First-principles data

An O atom (bonded to 2 In and 1 Ga; 3.73 Å from the defect) at interstitial H (charge +1; as a hydroxyl; nearest metals Zn at 2.3 Å, Ga at 2.5 Å, Ga at 2.6 Å, In at 2.6 Å and In at 2.9 Å) in non-crystalline In–Ga–Zn oxide with [In]:[Ga]:[Zn] = 2:1:3 was studied in HSE06 on r2SCAN geometries (remark: such values missed their lab check; a learned potential made the glass), where its nuclear quadrupole coupling constant C_Q of ¹⁷O equals 4.41 MHz.

Within LAK on r2SCAN geometries, an O atom (bonded to 1 In and 2 Zn; to 2 In and 2 Zn without the defect; 3.05 Å from the defect) at an O vacancy (charge 0; the missing O was bonded to 3 In and 1 Zn; nearest metals In at 1.8 Å, In at 2.0 Å, Zn at 2.5 Å, In at 2.7 Å and In at 3.5 Å) in indium zinc oxide (amorphous, 1 In per 3 Zn) (remark: such values missed their lab check; a learned potential made the glass; it may ionize in a larger cell) is found to have a nuclear quadrupole coupling constant C_Q of ¹⁷O of -3.98 MHz.

Within HSE06 on r2SCAN geometries, an O atom (bonded to 3 In; to 4 In without the defect; 3.63 Å from the defect) at an O vacancy (charge +2; the missing O was bonded to 2 In and 2 Ga; nearest metals Ga at 2.3 Å, Ga at 2.3 Å, In at 2.4 Å, In at 2.4 Å and In at 3.6 Å) in indium gallium oxide (amorphous, 2 In per 1 Ga) (remark: such values missed their lab check; a learned potential made the glass) is found to have a nuclear quadrupole coupling constant C_Q of ¹⁷O of 4.22 MHz.

An O atom (of a hydroxyl; neighbours Zn at 1.99 Å (which has 4 O), Zn at 2.15 Å (4 O), Zn at 2.18 Å (5 O); H at 0.997 Å; 1.0 Å from the defect) at interstitial H (charge +1; as a hydroxyl; nearest metals Zn at 2.2 Å, Zn at 2.4 Å, Zn at 2.6 Å, Zn at 2.7 Å and In at 2.8 Å) in indium zinc oxide (amorphous, 1 In per 5 Zn) was studied in HSE06 on r2SCAN geometries (remark: such values missed their lab check; a learned potential made the glass), where its nuclear quadrupole coupling constant C_Q of ¹⁷O equals -3.69 MHz and its η_Q equals 0.30.